DFT results

r2SCAN meta-GGA gives Ga₆PdRu₅ (001) [Immm, No. 71] (19.1 Å film) an average nearest-neighbour interatomic distance of 2.565 Å, a film thickness measured between the outermost atomic centers of 17.22 Å and a shortest nearest-neighbor distance of 2.519 Å.

r2SCAN meta-GGA gives Pd₅Rh (101) [P4/mmm, No. 123] (8.0 Å film) an average nearest-neighbour interatomic distance of 2.668 Å, a film thickness measured between the outermost atomic centers of 6.990 Å and a shortest nearest-neighbor distance of 2.617 Å.

HSE06 hybrid DFT gives the (100) surface of BaZnO2 [Pnma] (11.9 Å film) an average nearest-neighbour interatomic distance of 2.064 Å, a film thickness measured between the outermost atomic centers of 10.81 Å and a shortest nearest-neighbor distance of 1.807 Å.

DFT (PBEsol) predicts that CCrNW (11-20) [P3m1, No. 156] (4.2 Å film) has an average nearest-neighbour interatomic distance of 1.957 Å, a film thickness measured between the outermost atomic centers of 2.675 Å and a shortest nearest-neighbor distance of 1.896 Å.

r2SCAN meta-GGA predicts that AlBa₂ (110) [C2/m, No. 12] (8.8 Å film) has an average nearest-neighbour interatomic distance of 3.209 Å, a film thickness measured between the outermost atomic centers of 5.835 Å and a shortest nearest-neighbor distance of 2.665 Å.

r2SCAN meta-GGA gives Ag₂BaGa₄Pd (10-10) [R-3m, No. 166] (3.8 Å film) an average nearest-neighbour interatomic distance of 2.622 Å, a film thickness measured between the outermost atomic centers of 4.627 Å and a shortest nearest-neighbor distance of 2.442 Å.

r2SCAN meta-GGA gives C₂Hf₂NZr (11-20) [P3m1, No. 156] (9.8 Å film) an average nearest-neighbour interatomic distance of 2.187 Å, a film thickness measured between the outermost atomic centers of 8.117 Å and a shortest nearest-neighbor distance of 2.116 Å.

DFT (PBEsol) gives CoCu (10-11) [R-3m, No. 166] (6.4 Å film) an average nearest-neighbour interatomic distance of 2.411 Å, a film thickness measured between the outermost atomic centers of 5.730 Å and a shortest nearest-neighbor distance of 2.363 Å.

r2SCAN meta-GGA predicts that GaPdY₂ (110) [Fm-3m, No. 225] (5.0 Å film) has an average nearest-neighbour interatomic distance of 2.819 Å, a film thickness measured between the outermost atomic centers of 2.683 Å and a shortest nearest-neighbor distance of 2.744 Å.

r2SCAN meta-GGA gives LiRuSiTa (110) [F-43m, No. 216] (10.6 Å film) an average nearest-neighbour interatomic distance of 2.523 Å, a film thickness measured between the outermost atomic centers of 10.76 Å and a shortest nearest-neighbor distance of 2.445 Å.

r2SCAN meta-GGA gives PdSn (10-10) [P6₃/mmc, No. 194] (7.1 Å film) an average nearest-neighbour interatomic distance of 2.666 Å, a film thickness measured between the outermost atomic centers of 5.473 Å and a shortest nearest-neighbor distance of 2.658 Å.

HSE06+D3 gives an atomically thin sheet of BiI₂O₂Y [P4mm, No. 99] (3 layers) an average nearest-neighbour interatomic distance of 2.629 Å, a thickness d from the bottommost to the topmost atom of 25.12 Å and a mean layer spacing of 9.518 Å.

r2SCAN meta-GGA predicts that the (10-10) surface of Ti2Co3Ga [P-3m1] (3.5 Å film) (remark: doubtful) has an average nearest-neighbour interatomic distance of 2.350 Å, a film thickness measured between the outermost atomic centers of 2.412 Å and a shortest nearest-neighbor distance of 2.161 Å.

r2SCAN meta-GGA gives the (110) surface of Y5InSe4 [I4/m] (12.9 Å film) an average nearest-neighbour interatomic distance of 2.822 Å, a film thickness measured between the outermost atomic centers of 12.09 Å and a shortest nearest-neighbor distance of 2.708 Å.

r2SCAN meta-GGA predicts that the (110) surface of Sc3Ir2Zn [P4/mmm] (9.0 Å film) has an average nearest-neighbour interatomic distance of 2.710 Å, a film thickness measured between the outermost atomic centers of 7.040 Å and a shortest nearest-neighbor distance of 2.619 Å.

HSE06 hybrid DFT predicts that CdCl₆IrRb (11-20) [P312, No. 149] (9.8 Å film) has an average nearest-neighbour interatomic distance of 2.439 Å, a film thickness measured between the outermost atomic centers of 9.522 Å and a shortest nearest-neighbor distance of 2.232 Å.

r2SCAN meta-GGA predicts that BaPtTe (11-20) [P6₃/mmc, No. 194] (6.9 Å film) has an average nearest-neighbour interatomic distance of 2.854 Å, a film thickness measured between the outermost atomic centers of 4.957 Å and a shortest nearest-neighbor distance of 2.554 Å.

r2SCAN meta-GGA predicts that Ga₂PtY₂ (010) [C2/m, No. 12] (4.3 Å film) has an average nearest-neighbour interatomic distance of 2.647 Å, a film thickness measured between the outermost atomic centers of 3.015 Å and a shortest nearest-neighbor distance of 2.477 Å.

DFT (PBEsol) predicts that BiO₂Tb₂ (101) [I4/mmm, No. 139] (7.4 Å film) has an average nearest-neighbour interatomic distance of 2.371 Å, a film thickness measured between the outermost atomic centers of 5.889 Å and a shortest nearest-neighbor distance of 2.103 Å.

r2SCAN meta-GGA gives CuGaV₂ (001) [P2₁/m, No. 11] (8.3 Å film) an average nearest-neighbour interatomic distance of 2.543 Å, a film thickness measured between the outermost atomic centers of 6.312 Å and a shortest nearest-neighbor distance of 2.542 Å.

r2SCAN meta-GGA predicts that Ca₂O₈SnTi₂ (110) [C2/m, No. 12] (15.8 Å film) has an average nearest-neighbour interatomic distance of 1.973 Å, a film thickness measured between the outermost atomic centers of 14.58 Å and a shortest nearest-neighbor distance of 1.716 Å.

HSE06 hybrid DFT gives the (001) surface of YAgS2 [C2/m] (12.2 Å film) an average nearest-neighbour interatomic distance of 2.535 Å, a film thickness measured between the outermost atomic centers of 11.98 Å and a shortest nearest-neighbor distance of 2.468 Å.

r2SCAN meta-GGA predicts that BaScSn (100) [P4/nmm, No. 129] (7.4 Å film) has an average nearest-neighbour interatomic distance of 3.177 Å, a film thickness measured between the outermost atomic centers of 5.599 Å and a shortest nearest-neighbor distance of 2.899 Å.

HSE06 hybrid DFT predicts that BMg₃N₃ (0001) [P6₃/m, No. 176] (8.9 Å film) has an average nearest-neighbour interatomic distance of 1.744 Å, a film thickness measured between the outermost atomic centers of 6.992 Å and a shortest nearest-neighbor distance of 1.498 Å.